SnPbS₂ (C2/m), (1 0 0)-oriented surface, 20.6 Å slab by DFT-PBE → ionization energy 4.34 eV
WCu₂P₂Cl₂, Ta on the W site in a sheet, 1 of 4 replaced by DFT-PBEsol (remark: doubtful) → ionization energy 4.38 eV